Computed values

RuWO₅(100) slab in Pmma, 9.6 Å slab
functional: HSE03
remark: doubtful: it includes the strain energy of another functional's geometry
E_surf: 0.94 J m-2

Hf₃TiNi₄Si₄ in P4̄3m
functional: DFT-PBEsol
n_e − n_o: 0.000

SrRuAlO₆ in P312
functional: DFT-PBEsol
min. optical phonon freq. at Γ (imag. as negative): 117.9 cm^-1

Sc₂CuGa₂ in P4/mbm
functional: DFT-PBEsol
calculated band gap: 0.00 eV

Ni₅PdAgBi in Amm2
functional: DFT-r2SCAN
magnetic moment per atom: 0.26 μ_B/atom

CoNi₂Cu(100) slab in I4/mmm, 3.5 Å slab
functional: PBEsol+DMFT
largest local d moment surviving at long times in the paramagnet: 1.552 μB
largest instantaneous d-shell moment m_inst: 1.815 μB
mass enhancement m*/m: 6.190

Zr₃ZnIn₂(110) slab in P4/mmm, 8.7 Å slab
functional: DFT-r2SCAN
density of states within about 0.2 eV of the Fermi energy: 0.952 states/eV per atom

Mo₄ReS₈Se₂ in Cm, two-dimensional (2D) nanosheet, 2L
functional: rVV10
work function φ: 4.35 eV

CoNiCu₄(010) slab in Cm, 4.9 Å slab
functional: DFT (LDA)
remark: doubtful: it includes the strain energy of another functional's geometry
E_surf: 2.76 J m-2

Mg₂TaN₃(100) slab in Cmc2₁, 10.1 Å slab
functional: DFT-HSE06
calculated direct band gap: 4.008 eV

Ba₈AuAg₃ in R3̄m, neutral vacancy on the barium sublattice (next to 3 Ag), vs. pure elements, 24 atoms/cell
functional: DFT-r2SCAN
E_form: 1.37 eV

zircon-type EuCrO₄(110) slab, 10.3 Å slab
functional: HISS
ionization potential (IP): 7.17 eV